Calculated properties

We ran r²SCAN on SrIn2As2 (P63/mmc) and found that its bulk elastic modulus is 50 GPa.